Simulation summary

[HSE06] diamond cubic Si (space group Fd-3m), vacancy–Te complex (Va_Si–Te_Si), charge 0, spin 1, about C3v symmetry, nucleus: Te with 3 Si at 2.60 Å, part of the defect, 3.53 Å from the atom with the most spin (remark: the ground state is unsure; the isotropic part lacks core polarization; in a test radical the isotropic part was over 25% off the all-electron value): smallest-magnitude eigenvalue of the ¹²⁵Te hyperfine tensor A = 104 MHz, ¹²⁵Te hyperfine coupling, principal component of middle absolute value = 118 MHz, ¹²⁵Te A_zz (principal hyperfine value of largest magnitude) = 118 MHz